First-principles data

BaAg4Al4 (210) [I422, No. 97] by r2SCAN → surface formation energy 0.94 J/m2
Ba2AuP [Fm-3m, No. 225], temperature: 600, bands: hse06, carriers: holes, doping: 19 by phonons at Γ and the response to a field (r2SCAN+rVV10) → static relative permittivity supplied to AMSET 31.5, effective energy of the polar optical phonons 26 meV
CdZnSbAs [P21/c, No. 14] by r2SCAN → compression modulus 56 GPa
CaInSn2 [P4/mmm, No. 123] by r2SCAN → magnetic moment 0.00 Bohr magnetons per atom